Simulation summary

With collision-limit rate theory on PW6B95-D3(BJ)//ωB97X-D3(BJ), we obtain for the gas-phase protolysis Ir(hfac)(CO)2 + CH3OH → Ir(CH3O)(CO)2 + Hhfac (Hhfac: hexafluoroacetylacetone (enol), hfac: hexafluoroacetylacetonate) (remark: the same calculation in ωB97M-V missed its lab check on rates; no saddle was found, and the real rate may be far lower) a log10 of an upper limit on the rate constant (cm³ molecule⁻¹ s⁻¹) at 100 °C in the high-pressure limit of -27.9, a log10 of an upper limit on the rate constant (cm³ molecule⁻¹ s⁻¹) at 200 °C in the high-pressure limit of -23.5, a log10 of an upper limit on the rate constant (cm³ molecule⁻¹ s⁻¹) at 300 °C in the high-pressure limit of -20.7 and a log10 of an upper limit on the rate constant (cm³ molecule⁻¹ s⁻¹) at 400 °C in the high-pressure limit of -18.7.
Calculations on the gas-phase oxidative addition TaHCp2 + HBr → TaH2Cp2Br with collision theory for hard spheres 5 Å across (remark: not checked against measurements; no saddle was found, and the real rate may be far lower; one step's saddle wasn't found in DFT; needs a change of spin, so may be far slower; may be far slower at low pressure) yield a base-10 logarithm of an upper bound to the singlet-path bimolecular rate constant in cm³ molecule⁻¹ s⁻¹ at 100 °C in the high-pressure limit of -9.6, a base-10 logarithm of an upper bound to the singlet-path bimolecular rate constant in cm³ molecule⁻¹ s⁻¹ at 200 °C in the high-pressure limit of -9.5, a base-10 logarithm of an upper bound to the singlet-path bimolecular rate constant in cm³ molecule⁻¹ s⁻¹ at 300 °C in the high-pressure limit of -9.5 and a base-10 logarithm of an upper bound to the singlet-path bimolecular rate constant in cm³ molecule⁻¹ s⁻¹ at 400 °C in the high-pressure limit of -9.4.
With collision-limit rate theory on ωB97M-V//ωB97X-D3(BJ), we obtain for the gas-phase protolysis Ir(acac)(cod) + CH3CH(CH3)OH → Ir(CH3CH(CH3)O)(cod) + Hacac (Hacac: acetylacetone (enol), acac: acetylacetonate, cod: 1,5-cyclooctadiene) (remark: this method missed its lab check on rates; no saddle was found, and the real rate may be far lower) a log10 of an upper limit on the rate constant (cm³ molecule⁻¹ s⁻¹) at 100 °C in the high-pressure limit of -28.5, a log10 of an upper limit on the rate constant (cm³ molecule⁻¹ s⁻¹) at 200 °C in the high-pressure limit of -24.4, a log10 of an upper limit on the rate constant (cm³ molecule⁻¹ s⁻¹) at 300 °C in the high-pressure limit of -21.7 and a log10 of an upper limit on the rate constant (cm³ molecule⁻¹ s⁻¹) at 400 °C in the high-pressure limit of -19.8.
Calculations on the gas-phase abstraction Ir(Me-amd)(CO)2 + OH → Ir(CH3NC(CH3)NCH2)(CO)2 + H2O (Me-amd: N,N'-dimethylacetamidinate) with collision theory for hard spheres 5 Å across (remark: not checked against measurements; no saddle was found, and the real rate may be far lower; a second search found a slower path, over a saddle) yield a log10 of an upper limit on the rate constant (cm³ molecule⁻¹ s⁻¹) at 100 °C in the high-pressure limit of -9.3, a log10 of an upper limit on the rate constant (cm³ molecule⁻¹ s⁻¹) at 200 °C in the high-pressure limit of -9.2, a log10 of an upper limit on the rate constant (cm³ molecule⁻¹ s⁻¹) at 300 °C in the high-pressure limit of -9.2 and a log10 of an upper limit on the rate constant (cm³ molecule⁻¹ s⁻¹) at 400 °C in the high-pressure limit of -9.1.
Calculations on the exchange reaction Sc(CH3)Br2(g) + Al(CH3)3(g) → Sc(CH3)2Br(g) + Al(CH3)2Br(g) with collision-limit rate theory on PBE0-D3(BJ)//ωB97X-D3(BJ) (remark: not checked against measurements; no saddle was found, and the real rate may be far lower; the pair may be trapped as a complex) yield a log10 of an upper limit on the rate constant (cm³ molecule⁻¹ s⁻¹) at 100 °C in the high-pressure limit of -16.7, a log10 of an upper limit on the rate constant (cm³ molecule⁻¹ s⁻¹) at 200 °C in the high-pressure limit of -14.9, a log10 of an upper limit on the rate constant (cm³ molecule⁻¹ s⁻¹) at 300 °C in the high-pressure limit of -13.7 and a log10 of an upper limit on the rate constant (cm³ molecule⁻¹ s⁻¹) at 400 °C in the high-pressure limit of -12.9.
Calculations on the gas-phase ligand exchange ScCp2Cl + Zn(C2H5)2 → Sc(C2H5)Cp2 + Zn(C2H5)Cl with collision-limit rate theory on PBE0-D3(BJ)//ωB97X-D3(BJ) (remark: not checked against measurements; no saddle was found, and the real rate may be far lower) yield a log10 of an upper limit on the rate constant (cm³ molecule⁻¹ s⁻¹) at 100 °C in the high-pressure limit of -19.0, a log10 of an upper limit on the rate constant (cm³ molecule⁻¹ s⁻¹) at 200 °C in the high-pressure limit of -17.1, a log10 of an upper limit on the rate constant (cm³ molecule⁻¹ s⁻¹) at 300 °C in the high-pressure limit of -15.9 and a log10 of an upper limit on the rate constant (cm³ molecule⁻¹ s⁻¹) at 400 °C in the high-pressure limit of -15.0.
With collision theory for hard spheres 5 Å across, we obtain for the gas-phase ligand exchange WHCl5 + AlH3 → WH2Cl4 + AlH2Cl (remark: not checked against measurements; no saddle was found, and the real rate may be far lower; the pair may lose H2 instead) a log10 of an upper limit on the rate constant (cm³ molecule⁻¹ s⁻¹) at 100 °C in the high-pressure limit of -9.4, a log10 of an upper limit on the rate constant (cm³ molecule⁻¹ s⁻¹) at 200 °C in the high-pressure limit of -9.3, a log10 of an upper limit on the rate constant (cm³ molecule⁻¹ s⁻¹) at 300 °C in the high-pressure limit of -9.3 and a log10 of an upper limit on the rate constant (cm³ molecule⁻¹ s⁻¹) at 400 °C in the high-pressure limit of -9.2.
With collision-limit rate theory on PW6B95-D3(BJ)//ωB97X-D3(BJ), we obtain for the bimolecular gas-phase abstraction step Br + Si(CH3)4 → Si(CH2)(CH3)3 + HBr (remark: no saddle was found, and the real rate may be far lower) a log10 of an upper limit on the rate constant (cm³ molecule⁻¹ s⁻¹) at 100 °C in the high-pressure limit of -15.0, a log10 of an upper limit on the rate constant (cm³ molecule⁻¹ s⁻¹) at 200 °C in the high-pressure limit of -13.2, a log10 of an upper limit on the rate constant (cm³ molecule⁻¹ s⁻¹) at 300 °C in the high-pressure limit of -12.0 and a log10 of an upper limit on the rate constant (cm³ molecule⁻¹ s⁻¹) at 400 °C in the high-pressure limit of -11.1.
Calculations on the gas-phase abstraction SiH(N(CH3)2)3 + Cl → SiH(N(CH2)(CH3))(N(CH3)2)2 + HCl with collision theory for hard spheres 5 Å across (remark: not checked against measurements; no saddle was found, and the real rate may be far lower) yield a log10 of an upper limit on the rate constant (cm³ molecule⁻¹ s⁻¹) at 100 °C in the high-pressure limit of -9.4, a log10 of an upper limit on the rate constant (cm³ molecule⁻¹ s⁻¹) at 200 °C in the high-pressure limit of -9.3, a log10 of an upper limit on the rate constant (cm³ molecule⁻¹ s⁻¹) at 300 °C in the high-pressure limit of -9.3 and a log10 of an upper limit on the rate constant (cm³ molecule⁻¹ s⁻¹) at 400 °C in the high-pressure limit of -9.3.
Calculations on the gas-phase ligand exchange Cu(dmap)2 + SiH3N(CH3)2 → Cu(N(CH3)2)(dmap) + SiH3OCH(CH2N(CH3)2)(CH3) (dmap: 1-dimethylamino-2-propoxide) with collision-limit rate theory on r2SCAN-D4//ωB97X-D3(BJ) (remark: not checked against measurements; no saddle was found, and the real rate may be far lower; a second search found a slower path, over a saddle) yield a log10 of an upper limit on the rate constant (cm³ molecule⁻¹ s⁻¹) at 100 °C in the high-pressure limit of -13.7, a log10 of an upper limit on the rate constant (cm³ molecule⁻¹ s⁻¹) at 200 °C in the high-pressure limit of -12.4, a log10 of an upper limit on the rate constant (cm³ molecule⁻¹ s⁻¹) at 300 °C in the high-pressure limit of -11.6 and a log10 of an upper limit on the rate constant (cm³ molecule⁻¹ s⁻¹) at 400 °C in the high-pressure limit of -11.1.
With collision-limit rate theory on CCSD(T)//ωB97X-D3(BJ), we obtain for the gas-phase protolysis Zr(NH2)2Cl2 + NH3 → Zr(NH2)3Cl + HCl (remark: the same calculation in ωB97M-V missed its lab check on rates; no saddle was found, and the real rate may be far lower) a log10 of an upper limit on the rate constant (cm³ molecule⁻¹ s⁻¹) at 100 °C in the high-pressure limit of -22.7, a log10 of an upper limit on the rate constant (cm³ molecule⁻¹ s⁻¹) at 200 °C in the high-pressure limit of -19.9, a log10 of an upper limit on the rate constant (cm³ molecule⁻¹ s⁻¹) at 300 °C in the high-pressure limit of -18.0 and a log10 of an upper limit on the rate constant (cm³ molecule⁻¹ s⁻¹) at 400 °C in the high-pressure limit of -16.6.
With collision-limit rate theory on PW6B95-D3(BJ)//ωB97X-D3(BJ), we obtain for the bimolecular gas-phase abstraction step Br + Si(OCH3)4 → Si(OCH2)(OCH3)3 + HBr (remark: no saddle was found, and the real rate may be far lower) a log10 of an upper limit on the rate constant (cm³ molecule⁻¹ s⁻¹) at 100 °C in the high-pressure limit of -12.8, a log10 of an upper limit on the rate constant (cm³ molecule⁻¹ s⁻¹) at 200 °C in the high-pressure limit of -11.6, a log10 of an upper limit on the rate constant (cm³ molecule⁻¹ s⁻¹) at 300 °C in the high-pressure limit of -10.8 and a log10 of an upper limit on the rate constant (cm³ molecule⁻¹ s⁻¹) at 400 °C in the high-pressure limit of -10.2.
With collision-limit rate theory on PBE0-D3(BJ)//ωB97X-D3(BJ), we obtain for the gas-phase ligand exchange ZrHF3 + AlH3 → ZrH2F2 + AlH2F (remark: not checked against measurements; no saddle was found, and the real rate may be far lower; the pair may be trapped as a complex) a log10 of an upper limit on the rate constant (cm³ molecule⁻¹ s⁻¹) at 100 °C in the high-pressure limit of -15.3, a log10 of an upper limit on the rate constant (cm³ molecule⁻¹ s⁻¹) at 200 °C in the high-pressure limit of -13.8, a log10 of an upper limit on the rate constant (cm³ molecule⁻¹ s⁻¹) at 300 °C in the high-pressure limit of -12.9 and a log10 of an upper limit on the rate constant (cm³ molecule⁻¹ s⁻¹) at 400 °C in the high-pressure limit of -12.2.
Calculations on the exchange reaction HfH3(CH3O)(g) + BH3(g) → HfH4(g) + BH2OCH3(g) with collision-limit rate theory on ωB97M-V//ωB97X-D3(BJ) (remark: not checked against measurements; no saddle was found, and the real rate may be far lower; the pair may be trapped as a complex) yield a log10 of an upper limit on the rate constant (cm³ molecule⁻¹ s⁻¹) at 100 °C in the high-pressure limit of -19.2, a log10 of an upper limit on the rate constant (cm³ molecule⁻¹ s⁻¹) at 200 °C in the high-pressure limit of -17.1, a log10 of an upper limit on the rate constant (cm³ molecule⁻¹ s⁻¹) at 300 °C in the high-pressure limit of -15.7 and a log10 of an upper limit on the rate constant (cm³ molecule⁻¹ s⁻¹) at 400 °C in the high-pressure limit of -14.8.
With collision-limit rate theory on ωB97M-V//ωB97X-D3(BJ), we obtain for the reaction of NiHCl with H2 to form NiH2 and HCl in the gas phase (remark: this method missed its lab check on rates; no saddle was found, and the real rate may be far lower; a ground state's spin is unsure; one step's saddle wasn't found in DFT) a log10 of an upper limit on the rate constant (cm³ molecule⁻¹ s⁻¹) at 100 °C in the high-pressure limit of -27.6, a log10 of an upper limit on the rate constant (cm³ molecule⁻¹ s⁻¹) at 200 °C in the high-pressure limit of -23.6, a log10 of an upper limit on the rate constant (cm³ molecule⁻¹ s⁻¹) at 300 °C in the high-pressure limit of -21.0 and a log10 of an upper limit on the rate constant (cm³ molecule⁻¹ s⁻¹) at 400 °C in the high-pressure limit of -19.2.
Calculations on the reaction of Mo(NH2)Cl3 with NH3 to form Mo(NH2)2Cl2 and HCl in the gas phase with collision-limit rate theory on ωB97M-V//ωB97X-D3(BJ) (remark: this method missed its lab check on rates; no saddle was found, and the real rate may be far lower; the pair may be trapped as a complex) yield a log10 of an upper limit on the rate constant (cm³ molecule⁻¹ s⁻¹) at 100 °C in the high-pressure limit of -17.1, a log10 of an upper limit on the rate constant (cm³ molecule⁻¹ s⁻¹) at 200 °C in the high-pressure limit of -15.5, a log10 of an upper limit on the rate constant (cm³ molecule⁻¹ s⁻¹) at 300 °C in the high-pressure limit of -14.3 and a log10 of an upper limit on the rate constant (cm³ molecule⁻¹ s⁻¹) at 400 °C in the high-pressure limit of -13.5.
Calculations on the gas-phase ligand exchange Co(tmeda)Cl2 + SiH3N(CH3)2 → Co(N(CH3)2)(tmeda)Cl + SiH3Cl (tmeda: tetramethylethylenediamine) with collision-limit rate theory on PBE0-D3(BJ)//ωB97X-D3(BJ) (remark: not checked against measurements; no saddle was found, and the real rate may be far lower) yield a log10 of an upper limit on the rate constant (cm³ molecule⁻¹ s⁻¹) at 100 °C in the high-pressure limit of -23.0, a log10 of an upper limit on the rate constant (cm³ molecule⁻¹ s⁻¹) at 200 °C in the high-pressure limit of -20.3, a log10 of an upper limit on the rate constant (cm³ molecule⁻¹ s⁻¹) at 300 °C in the high-pressure limit of -18.5 and a log10 of an upper limit on the rate constant (cm³ molecule⁻¹ s⁻¹) at 400 °C in the high-pressure limit of -17.3.
Calculations on the exchange reaction Hf(CH3O)4(g) + Zn(C2H5)2(g) → Hf(C2H5)(CH3O)3(g) + Zn(C2H5)(CH3O)(g) with collision-limit rate theory on PW6B95-D3(BJ)//ωB97X-D3(BJ) (remark: not checked against measurements; no saddle was found, and the real rate may be far lower) yield a log10 of an upper limit on the rate constant (cm³ molecule⁻¹ s⁻¹) at 100 °C in the high-pressure limit of -23.3, a log10 of an upper limit on the rate constant (cm³ molecule⁻¹ s⁻¹) at 200 °C in the high-pressure limit of -20.0, a log10 of an upper limit on the rate constant (cm³ molecule⁻¹ s⁻¹) at 300 °C in the high-pressure limit of -17.9 and a log10 of an upper limit on the rate constant (cm³ molecule⁻¹ s⁻¹) at 400 °C in the high-pressure limit of -16.3.
With collision-limit rate theory on ωB97M-V//ωB97X-D3(BJ), we obtain for the reaction of In(OH)F2 with H2O to form In(OH)2F and HF in the gas phase (remark: this method missed its lab check on rates; no saddle was found, and the real rate may be far lower) a log10 of an upper limit on the rate constant (cm³ molecule⁻¹ s⁻¹) at 100 °C in the high-pressure limit of -13.2, a log10 of an upper limit on the rate constant (cm³ molecule⁻¹ s⁻¹) at 200 °C in the high-pressure limit of -12.4, a log10 of an upper limit on the rate constant (cm³ molecule⁻¹ s⁻¹) at 300 °C in the high-pressure limit of -11.9 and a log10 of an upper limit on the rate constant (cm³ molecule⁻¹ s⁻¹) at 400 °C in the high-pressure limit of -11.6.
Calculations on the exchange reaction Ga(C2H5)(CH3)2(g) + Al(CH3)3(g) → Ga(CH3)3(g) + Al(C2H5)(CH3)2(g) with collision-limit rate theory on r2SCAN-D4//ωB97X-D3(BJ) (remark: not checked against measurements; no saddle was found, and the real rate may be far lower) yield a log10 of an upper limit on the rate constant (cm³ molecule⁻¹ s⁻¹) at 100 °C in the high-pressure limit of -10.2, a log10 of an upper limit on the rate constant (cm³ molecule⁻¹ s⁻¹) at 200 °C in the high-pressure limit of -10.0, a log10 of an upper limit on the rate constant (cm³ molecule⁻¹ s⁻¹) at 300 °C in the high-pressure limit of -9.9 and a log10 of an upper limit on the rate constant (cm³ molecule⁻¹ s⁻¹) at 400 °C in the high-pressure limit of -9.9.
With collision-limit rate theory on PBE0-D3(BJ)//ωB97X-D3(BJ), we obtain for the gas-phase ligand exchange MoH2Cl3 + BH3 → MoH3Cl2 + BH2Cl (remark: not checked against measurements; no saddle was found, and the real rate may be far lower; the pair may lose H2 instead) a log10 of an upper limit on the rate constant (cm³ molecule⁻¹ s⁻¹) at 100 °C in the high-pressure limit of -9.6, a log10 of an upper limit on the rate constant (cm³ molecule⁻¹ s⁻¹) at 200 °C in the high-pressure limit of -9.5, a log10 of an upper limit on the rate constant (cm³ molecule⁻¹ s⁻¹) at 300 °C in the high-pressure limit of -9.4 and a log10 of an upper limit on the rate constant (cm³ molecule⁻¹ s⁻¹) at 400 °C in the high-pressure limit of -9.4.
Calculations on the gas-phase reaction between YCl3 and SiCl2 yielding the insertion product Y(SiCl3)Cl2 with collision-limit rate theory on CCSD(T)//ωB97X-D3(BJ) (remark: the same calculation in ωB97M-V missed its lab check on rates; no saddle was found, and the real rate may be far lower; a species has a lower isomer; may be far slower at low pressure; the bond is only partly broken in the product) yield a log10 of an upper limit on the rate constant (cm³ molecule⁻¹ s⁻¹) at 100 °C in the high-pressure limit of -9.6, a log10 of an upper limit on the rate constant (cm³ molecule⁻¹ s⁻¹) at 200 °C in the high-pressure limit of -9.5, a log10 of an upper limit on the rate constant (cm³ molecule⁻¹ s⁻¹) at 300 °C in the high-pressure limit of -9.5 and a log10 of an upper limit on the rate constant (cm³ molecule⁻¹ s⁻¹) at 400 °C in the high-pressure limit of -9.5.
With collision-limit rate theory on PW6B95-D3(BJ)//ωB97X-D3(BJ), we obtain for the reaction of HfF4 with CH3CH2OH to form Hf(CH3CH2O)F3 and HF in the gas phase (remark: the same calculation in ωB97M-V missed its lab check on rates; no saddle was found, and the real rate may be far lower) a log10 of an upper limit on the rate constant (cm³ molecule⁻¹ s⁻¹) at 100 °C in the high-pressure limit of -12.9, a log10 of an upper limit on the rate constant (cm³ molecule⁻¹ s⁻¹) at 200 °C in the high-pressure limit of -12.1, a log10 of an upper limit on the rate constant (cm³ molecule⁻¹ s⁻¹) at 300 °C in the high-pressure limit of -11.7 and a log10 of an upper limit on the rate constant (cm³ molecule⁻¹ s⁻¹) at 400 °C in the high-pressure limit of -11.3.
Calculations on the exchange reaction ScHCl2(g) + BH3(g) → ScH2Cl(g) + BH2Cl(g) with collision-limit rate theory on PW6B95-D3(BJ)//ωB97X-D3(BJ) (remark: not checked against measurements; no saddle was found, and the real rate may be far lower; the pair may be trapped as a complex) yield a log10 of an upper limit on the rate constant (cm³ molecule⁻¹ s⁻¹) at 100 °C in the high-pressure limit of -26.6, a log10 of an upper limit on the rate constant (cm³ molecule⁻¹ s⁻¹) at 200 °C in the high-pressure limit of -22.8, a log10 of an upper limit on the rate constant (cm³ molecule⁻¹ s⁻¹) at 300 °C in the high-pressure limit of -20.3 and a log10 of an upper limit on the rate constant (cm³ molecule⁻¹ s⁻¹) at 400 °C in the high-pressure limit of -18.5.
Calculations on the bimolecular gas-phase abstraction step Br + Al(C2H5)3 → Al(CH3CH)(C2H5)2 + HBr with collision-limit rate theory on r2SCAN-D4//ωB97X-D3(BJ) (remark: no saddle was found, and the real rate may be far lower; the pair may be trapped as a complex) yield a log10 of an upper limit on the rate constant (cm³ molecule⁻¹ s⁻¹) at 100 °C in the high-pressure limit of -9.5, a log10 of an upper limit on the rate constant (cm³ molecule⁻¹ s⁻¹) at 200 °C in the high-pressure limit of -9.5, a log10 of an upper limit on the rate constant (cm³ molecule⁻¹ s⁻¹) at 300 °C in the high-pressure limit of -9.4 and a log10 of an upper limit on the rate constant (cm³ molecule⁻¹ s⁻¹) at 400 °C in the high-pressure limit of -9.4.